Computed values

zinc-blende indium phosphide, complex of Be incorporated on the In sublattice and H in an interstitial position (Be_In–H_i)
functional: HSE
remark: shallow levels aren't counted
only stable charge: 0 e

zinc-blende SiGe, complex of B incorporated on the Ge sublattice and P incorporated on the Si sublattice (BGe–PSi), ordered mixed crystal
functional: HSE
remark: shallow levels aren't counted
only stable charge: 0 e

ZB gallium arsenide, Si incorporated on the Ga sublattice (SiGa)
functional: HSE
remark: shallow levels aren't counted
only stable charge: 1 e

α-tin monoxide, complex of N incorporated on the O sublattice and Na incorporated on the Sn sublattice (NO–NaSn)
functional: HSE
remark: shallow levels aren't counted
only stable charge: -2 e

2H-tungsten disulfide in P63/mmc, Mo incorporated on the W sublattice (MoW)
functional: HSE
remark: shallow levels aren't counted
only stable charge: 0 e

tetragonal SrTiO3 in I4/mcm, O vacancy
functional: HSE
remark: sensitive to the host's soft mode; the perfect host can distort, which the reference lacks; shallow levels aren't counted
only stable charge: 2 e

wurtzite GaN in P63mc, Ge on Ga's site next to S on N's site
functional: HSE
remark: shallow levels aren't counted
only stable charge: 2 e

molybdenite (molybdenum disulfide) in P63/mmc, complex of C incorporated on the S sublattice and H in an interstitial position (C_S–H_i)
functional: HSE
remark: shallow levels aren't counted
only stable charge: -1 e

diamond-cubic germanium, complex of a substitutional B dopant and a substitutional Ga dopant (BGe–GaGe)
functional: HSE
remark: shallow levels aren't counted
only stable charge: -2 e

bixbyite indium oxide, complex of W incorporated on the In sublattice and Zn incorporated on the In sublattice (WIn–ZnIn)
functional: HSE
remark: shallow levels aren't counted
only stable charge: 2 e